DFT results

DFT-LDA gives $\mathrm{In_{Au}}$ in AuPt$_3$ (space group P4/mmm) (12.5% In-doped) a N(E) within ~0.4 eV of E$_F$ of 1.216 states/eV per atom.
HSE06 hybrid DFT gives $\mathrm{Va_{O}}$ (q = 0) (site 2 of 2) in MgO$_6$V$_2$Zr (space group R3) (relative to the pure elements, supercell of 40 atoms) (remark: doubtful: it includes the strain energy of another functional's geometry) a defect formation energy of 6.2 eV.
SCAN+rVV10 predicts that a (110) film of Ti5In4 (about 7 Å thick, with Pb for the outermost In) has a N(E) within ~0.2 eV of E$_F$ of 0.967 states/eV per atom.
GGA-PBEsol gives InGaSb2 (space group I-42d) a lowest ω$_{opt}$(Γ) (< 0 if imaginary) of 41.83 1/cm.
HSE06 hybrid DFT predicts that Nb$_{10}$Ta (space group C2/m) (remark: doubtful: it includes the strain energy of another functional's geometry) has an E$_f$ of 0.0 eV atom⁻¹.
PET-OMat-S (machine-learned potential) gives Sb substituting for Sn in Ba5In2Sn (space group Fmmm) (1 in 4) a substitution energy of -0.9 eV.
HSE06 hybrid DFT gives wurtzite CdSe a calculated widest gap in the density of states around E$_F$ of 1.565 eV and a calculated E$_{gap}$ (HOMO-LUMO) of 1.565 eV. Measurements on it find a band gap of 1.7 eV (bulk).
vdW-DF-C09 predicts that $\mathrm{Au_{Ag}}$ (site 1 of 3) in Ag$_5$Cu$_4$ (space group R3) (5% Au-doped) has a N(E) within ~0.4 eV of E$_F$ of 0.280 states/eV per atom.
r2SCAN meta-GGA gives $\mathrm{Pt_{Mo}}$ (q = 0) in Mo$_2$PtTi$_3$ (space group P4/mmm) (relative to the pure elements, supercell of 24 atoms) a defect formation energy of -2.6 eV.
r2SCAN meta-GGA predicts that $\mathrm{Mg_{Ge}}$ in cristobalite-like GeSe$_2$ (space group I-42d) (10% Mg-doped) (remark: doubtful: the cell's symmetry or starting geometry may have kept it from a lower structure) has a net spin magnetization integrated over the cell of 2 μ_B and a largest atomic spin magnetic moment of 0.190 μ_B.
GGA-PBEsol predicts that a neutral H interstitial in TiNb2Cu (space group P4mm) (32-atom cell) has a N(E) within ~0.4 eV of E$_F$ of 0.966 states/eV per atom.
vdW-DF2 predicts that Li substituting for Ag (site 2 of 3) in Ca4MgAg3 (space group P4/mmm) (1 in 12) (remark: doubtful: it includes the strain energy of another functional's geometry) has a substitution energy of 0.8 eV.
vdW-DF-cx predicts that the (100) facet of BiCaCu (space group P4/nmm) (t$_{film}$ = 11.3 Å) (remark: doubtful: it includes the strain energy of another functional's geometry) has a surface energy σ of 0.8 J m⁻².
HSE06 hybrid DFT gives the (110) surface of KLiZnTe2 (space group C2/m) (8.3 Å film) an electron affinity of 2.2 eV.
rVV10 predicts that Nb$_2$PdSeTe$_5$ (space group Cm) has an E$_f$ of -0.4 eV atom⁻¹.
GGA-PBEsol predicts that a (001) film of PtN2 (about 12 Å thick, with As for the outermost N) has an electron affinity of 4.4 eV.
r2SCAN meta-GGA predicts that Fe$_4$Hf$_5$Nb (space group P4/mmm) has a lattice constant a of 3.133 Å, a c of 16.50 Å, a density ρ of 12.39 g cm⁻³, an average distance from each atom to its closest neighbor of 2.737 Å and a shortest interatomic distance of 2.707 Å.
HSE06 hybrid DFT gives the (100) facet of Al$_3$BaZn (space group I-4m2) (t$_{film}$ = 8.9 Å) a N(E) within ~0.2 eV of E$_F$ of 0.432 states/eV per atom.
HSE06 hybrid DFT predicts that the (100) surface of FePd3Cu (space group Cmcm) (7.8 Å film) (remark: doubtful: the cells may be in different spin or electronic states, so their differences needn't come from the stated change) has a N(E) within ~0.2 eV of E$_F$ of 0.252 states/eV per atom, a spin polarization ratio near the Fermi energy of -22.44 % and a largest atomic spin magnetic moment of 3.784 μ_B.
DFT-LDA gives the (001) facet of Ag$_8$Cr (space group I4/mmm) (t$_{film}$ = 8.1 Å) a largest atomic spin magnetic moment of 4.445 μ_B.
HSE06 hybrid DFT gives the (001) facet of InSnZr (space group Cmcm) (t$_{film}$ = 8.3 Å) a calculated bandgap energy of 0.0 eV.
HSE06 hybrid DFT gives a scandium-for-hafnium substitution in trigonal HfNbWC3 (space group P3m1) (1-in-4 replacement) a N(E) within ~0.4 eV of E$_F$ of 0.212 states/eV per atom.
HSE06 hybrid DFT predicts that $\mathrm{Ge_{As}}$ in AsSbSnSr$_2$ (space group P-1) (1 out of 6) (remark: doubtful: it includes the strain energy of another functional's geometry) has a substitution energy of 2.1 eV.
HSE06 hybrid DFT gives CrNi$_3$Pt (space group C2/m) (remark: doubtful: it includes the strain energy of another functional's geometry) an E$_f$ of 0.3 eV atom⁻¹.
SevenNet-l3i5 (machine-learned potential) predicts that the (010) surface of Cu2O3 (space group Fdd2) (11.9 Å film) has a surface energy σ of 1.0 J m⁻².
SevenNet-0 (machine-learned potential) gives Cu substituting for Pd in Sr2PdNiAs4 (space group Pm) (1 in 4) a substitution energy of 0.7 eV.
r2SCAN meta-GGA gives Sc6Zn5Sn (space group Cmmm) an E$_f$ of -0.5 eV atom⁻¹.
r2SCAN meta-GGA predicts that the (100) surface of LaTi2Ga4 (space group I4/mmm) (13.7 Å film) has a N(E) within ~0.2 eV of E$_F$ of 0.938 states/eV per atom.
HSE06 hybrid DFT predicts that the (110) facet of Ag$_4$Cu (space group Pmmm) (t$_{film}$ = 6.8 Å) (remark: doubtful) has a N(E) within ~0.2 eV of E$_F$ of 0.294 states/eV per atom.
HSEsol gives Sb substituting for Nb in Nb3Au (space group Pm-3n) (2.08% Sb) a N(E) within ~0.4 eV of E$_F$ of 0.832 states/eV per atom.
r2SCAN meta-GGA predicts that the (100) facet of AlNTi (space group I-4m2) (t$_{film}$ = 6.2 Å) has a work function φ of 3.5 eV.
vdW-DF2 predicts that $\mathrm{Si_{Ga}}$ in GaO$_4$V (space group Pnc2) (12.5% Si-doped) has a net spin magnetization integrated over the cell of 1 μ_B and a largest atomic spin magnetic moment of 0.302 μ_B.